Calculated properties

PBEsol ΔSCF on r2SCAN+rVV10 geometries predicts that a C atom (bonded to H, O and 2 C; one of 4 alike) of intact adsorbed Ti(OiPr)4 on Al2O3 (amorphous, 7.2 surface OH per nm²) (coverage 0.45 per nm²) (remark: its lab check passed, but had no case like this; one small patch, and a learned potential made the glass; the surface is metastable, as it has a lower form; a bond of the surface opens) has a core-level C 1s binding energy (from the vacuum level of the adsorbate-free surface, calibrated to one measured line) of 291.63 eV.

PBEsol ΔSCF on r2SCAN+rVV10 geometries predicts that a C atom (bonded to 3 H and C; one of 2 alike) of intact adsorbed iPrOH on aminated monoclinic HfO2(001), with 3.8 bridging NH2 and 3.8 bridging OH per nm² (coverage 0.95 per nm²) (remark: its lab check passed, but had no case like this; the surface is metastable, as it has a lower form) has a core-level C 1s binding energy (from the vacuum level of the adsorbate-free surface, calibrated to one measured line) of 290.17 eV.

HSE06 ΔSCF on r2SCAN+rVV10 geometries gives a C atom (bonded to 3 H and O) of intact adsorbed MeOH on amorphous Si3N4 with 4.3 F and 4.3 NH per nm² (coverage 0.86 per nm²) (remark: its lab check passed, but had no case like this; one small patch, and a learned potential made the glass; the surface is metastable, as it has a lower form) a core-level C 1s binding energy (from the vacuum level of the adsorbate-free surface, calibrated to one measured line) of 292.24 eV.

HSE06 ΔSCF on r2SCAN+rVV10 geometries predicts that a C atom (in C4H10BO2; bonded to 3 H and C; one of 2 alike) of the adsorbed product of the step O-H* + B(OEt)3 → O-B(OEt)2* + EtOH on α-cristobalite SiO2(101) with 4.9 single silanols per nm² (coverage 0.61 per nm²) (remark: its lab check passed, but had no case like this; the product may have lower forms) has a core-level C 1s binding energy (from the vacuum level of the adsorbate-free surface, calibrated to one measured line) of 290.32 eV.